First-principles data

1. gaseous Mn(OH)(Me-amd), name: (N,N'-dimethylacetamidinato)(hydroxo)manganese: G0W0@ωB97X-D3(BJ)//ωB97X-D3(BJ) (remark: not checked against measurements) negative of the energy of occupied level 25 relative to vacuum, counted from the highest, degenerate levels grouped 17.3 eV, negative of the energy of occupied level 26 relative to vacuum, counted from the highest, degenerate levels grouped 21.2 eV, negative of the energy of occupied level 27 relative to vacuum, counted from the highest, degenerate levels grouped 23.0 eV, negative of the energy of occupied level 28 relative to vacuum, counted from the highest, degenerate levels grouped 23.8 eV, negative of the energy of occupied level 29 relative to vacuum, counted from the highest, degenerate levels grouped 26.5 eV, negative of the energy of occupied level 30 relative to vacuum, counted from the highest, degenerate levels grouped 28.7 eV